Computed values

Compound	Space group	Theory	Remark	Result
ZrSnTe4	Cmc21	r2SCAN+rVV10	-	exfoliation energy 21.3 meV/Å²; exfoliation energy without the dispersion term 5.58 meV/Å²
Ir₃Zn₈	C2/m	r2SCAN meta-GGA	-	density 12.19 g/cm³; energy above competing phases 50 meV/atom; cohesive energy 3.23 eV/atom; states at Fermi level 0.24 per eV per atom
(10-10) TmFe₆Sn₆ surface	P6/mmm	r2SCAN meta-GGA	-	surface energy 1.05 J/m2
LiAlTiO₄	Imma	DD-r2SCANH	-	excess of the least direct gap over the band gap by DD-r2SCANH 0.00 eV
LiPdIn₂	Fm-3m	r2SCAN meta-GGA	-	net magnetic moment 0.00 μB/atom
(110) Tl₂CdSnTe₄ surface	I-42m	HSE06, as a correction to r2SCAN+rVV10	about 1.0 eV more on a face of like energy	ionisation energy by HSE06 at the most stable face 4.04 eV; electron affinity by HSE06 3.60 eV
Lu₃BiO₆	R-3	the study of doping limits (r2SCAN, against HSE06's band edges)	-	n-type doping limit below the conduction-band bottom 2.18 eV; p-type doping limit above the valence-band top 0.62 eV
(121) perovskite CaMoO₃ surface	-	DFT (PBEsol)	-	work function 3.43 eV
Zr₂ZnAl₃	R-3m	RPBE	-	adsorption energy of CO by RPBE -1.92 eV
TiSn₃O₈	Immm	HSE06 hybrid DFT	-	computed band gap 3.83 eV
(01-12) SnTe₂ surface	P-3m1	vdW-DF3-opt2	-	work function 5.02 eV
(111) Fe₂Al₃Si surface	Fd-3m	r2SCAN meta-GGA	-	surface energy 1.64 J/m2
Bi₃PtGe₆O₁₈	P1	r2SCAN meta-GGA	-	formation energy -1.48 eV/atom
YbIrSb	Pnma	r2SCAN meta-GGA	-	volume 21.0 Å³/atom
(111) PtCu₃ surface	Pm-3m	r2SCAN meta-GGA	-	work function 4.98 eV
(10-10) Zr₃N₂ surface	R-3c	r2SCAN+rVV10	-	work function 3.39 eV